* low-density amorphous InGaZnO4 (5.24 g/cm³), Ga atom (bonded to 4 O at 1.81 to 1.85 Å) (the lower in coupling of 2 such), quenched sample no. 8, free of defects: r²SCAN with semicore states (remark: such values missed their lab check; a learned potential made the glass) quadrupole coupling C_Q of ⁷¹Ga -8.3 MHz